Computed values

aqueous equilibrium [In(H2O)6]³⁺ + C10H12N2O8⁴⁻ ⇌ [In(C10H12N2O8)(H2O)2]⁻ + 4 H2O, ligand, in any protonation state: ethylenediaminetetraacetate / PBE0-D3(BJ)/SMD//B3LYP-D4 with 12 explicit outer waters (remark: the same calculation in ωB97M-V/SMD missed its lab check; the method's mean absolute error on like measurements is 2.2 log units) / log10 K_assoc at T = 25 °C: 38.6
otherwise H-terminated GaN(0001), reaction Ga(CH3)3(g) + NH2* → NH(Ga(CH3)2)* + CH4(g) (exchange with a surface group; the two bonds swap partners) at a surface Ga atom, 0.75 ML H coverage, H on an adjacent Ga, 1.05 nm² surface cell / RPBE//r2SCAN+rVV10 (remark: not checked against measurements; other bonds change too; the surface rearranged as it relaxed) / activation energy relative to the initial point of the path: 2.21 eV / transition state energy with respect to the isolated reactants: 1.43 eV / reverse activation barrier measured from the adsorbed final state: 1.51 eV
wurtzite GaN doped with Si (6.25% of cation sites), charge-compensated by cation vacancies (2.08% of cation sites), cell and ions relaxed to zero stress, one Ga44Si3N48 SQS cell, single ferroelectric domain / DFT-PBEsol (remark: not checked against measurements) / piezoelectric modulus e33: 0.78 C/m2 / piezoelectric modulus e31: -0.41 C/m2 / piezoelectric modulus e15: -0.30 C/m2 / clamped-film piezoelectric coefficient e31,f: -0.60 C/m2
SiI3(a) → SiI2(a) + I(a) on the Si-terminated (111) face of TiSi2, Strukturbericht C54 / rev-vdW-DF2 (remark: not checked against measurements) / ΔE of reaction with adsorbates at infinite separation: -0.21 eV
amorphous Ga-Zn oxide (Ga:Zn = 5:1), random atom, defect-free / LAK ΔSCF on r2SCAN geometries (remark: not checked against measurements; a learned potential made the glass) / Zn 2p core-level shift (CLS) from the mean Zn 2p BE of the defect-free film, maximum across 4 sites: -0.13 eV / 1σ of the Zn 2p CLS (N = 4 sites): 0.20 eV
amorphous Al2O3 surface at a coverage of 7.2 OH per nm², S atom (in CH3O3S; bonded to 3 O and C) of reacted MeSO3H (split into CH3O3S (on Al) and H (on O)), adsorbate coverage of 0.90 per nm² / PBEsol ΔSCF on r2SCAN+rVV10 geometries (remark: its lab check passed, but had no case like this; one small patch, and a learned potential made the glass; the surface is metastable, as it has a lower form; other products may be lower) / S 2p3/2 binding energy (referenced to the vacuum level of the adsorbate-free surface, calibrated to one measured line): 173.60 eV
the reaction Ti(N(CH3)2)4(g) + 1/2 [AlI3]2(g) + 3/2 H2(g) → TiAl(s) + 2 HN(CH3)2(g) + 2 CH3NCH2(g) + 3 HI(g) / optB88-vdW//rev-vdW-DF2 (remark: this method missed its lab check, putting depositions too far uphill) / reaction energy (electronic): 7.03 eV / Gibbs reaction energy at 200 °C, all gases at 1 bar each: 3.94 eV / Gibbs reaction energy at 300 °C, all gases at 1 bar each: 3.35 eV / Gibbs reaction energy at 400 °C, all gases at 1 bar each: 2.77 eV
CHCO* + O* → CCO* + OH* step on the (111) surface of Cu / optB88-vdW//rev-vdW-DF2 (remark: not checked against measurements) / ΔE of reaction with adsorbates at infinite separation: -0.55 eV
nickel disilicide [Fm-3m], carbon atoms inserted at random interstitial positions, concentration of 12.1 per 100 host sites / r2SCAN on PBEsol geometries (remark: the lattice partly rebuilt itself on relaxing; a cell changed shape, which a film might not allow) / electronic density of states at the Fermi energy, N(EF): 0.23 states/(eV atom)
hydrogen interstitial close to the amorphous HfO2/amorphous Al2O3 interface, site in a-Al2O3 at 0.8 Å from interface no. 2, bound to 1 O in the +1 state and to 2 Hf in the -1 state / HISS (remark: one site in one model; the H stays a proton, with its electrons on the stack's own atoms; not converged with the cell's size; a charge may be bound only by the small cell; its depth differs with its charge; the same calculation in HSE06 missed its lab check) / effective correlation energy U for defect charge q = 0: -3.26 eV
amorphous-phase HfF4, reaction Hf(hfac)* + F* + Hhfac(g) → Hf(hfac)2* + HF(g) at a top Hf atom (originally bonded to 6 F), simulation cell with a 1.39 nm² cross-section parallel to the surface / r2SCAN+rVV10 (remark: not checked against measurements; a state may be metastable; one site of one small amorphous model) / ligand uptake energy (negative = exothermic): -0.33 eV
bare Ru(0001) slab, HfCl4 adsorbed, cell footprint 1.01 nm² / r2SCAN+rVV10 / molecular ΔE_ads (negative for binding): -2.91 eV